{"compound": "monoclinic hafnia", "system": "carbon–indium defect pair (C_O–In_Hf)", "method": "r2SCAN", "metastable transition level ε(3+/4+) measured from the VBM [eV]": 1.03, "metastable transition level ε(0/+) measured from the VBM [eV]": 2.36, "metastable transition level ε(−/0) measured from the VBM [eV]": 2.50, "metastable transition level ε(2−/−) measured from the VBM [eV]": 2.42, "metastable transition level ε(3−/2−) measured from the VBM [eV]": 2.54}
{"compound": "ilmenite-type ZnTiO3", "space_group": "R-3", "system": "neutral Zn vacancy, Zn-rich", "method": "r2SCAN", "defect formation energy [eV]": 6.34}
{"compound": "Cu2MgO4", "space_group": "I41/a", "system": "Cu vacancy", "method": "HSE06", "transition level ε(+/2+) measured from the VBM [eV]": 1.07, "transition level ε(+/2+) measured down from the CBM [eV]": 1.05, "transition level ε(0/+) measured from the VBM [eV]": 1.32, "transition level ε(0/+) measured down from the CBM [eV]": 0.80}
{"compound": "KVO3", "space_group": "Pbcm", "system": "(100) surface, ending in K over O, from the bulk band edges", "method": "HSE06", "conduction band minimum below the vacuum level [eV]": 1.48}
{"compound": "(100)-oriented Heusler Ni2MnSb surface", "system": "2 Ni termination above MnSb and, on the other side, MnSb termination above 2 Ni", "method": "r2SCAN", "γ_avg [J m-2]": 1.41, "average isotropic surface stress (positive = tensile) [N/m]": 1.7}
{"compound": "Ga2O3", "system": "Al migration by the vacancy mechanism, β-phase, on Ga's site, paired with a vacancy of Ga, charge -3", "method": "HSE06", "remark": "r2SCAN's barrier changed by -0.31 eV from the smaller supercell to the larger, so it may not be converged in the cell's size; r2SCAN's value in the smaller cell, where this and the later corrections are taken, differs from the larger cell's by 0.31 eV; this method missed its lab check", "[0 1 0] migration barrier [eV]": 2.27}
{"compound": "half-Heusler ScPdSb", "space_group": "F-43m", "system": "nitrogen replacing antimony (N_Sb), under the most favorable growth conditions for the defect", "method": "r2SCAN with HSE06 band edges", "remark": "further charges may be stable", "E_form at the VBM (q = -1) [eV]": 5.03, "E_form at the VBM (q = -2) [eV]": 5.25}
{"compound": "MnWO4", "space_group": "P2/c", "system": "(010) surface, ending in 2 O over Mn", "method": "r2SCAN+U", "m_loc of the uppermost Mn sites [μ_B]": 4.07}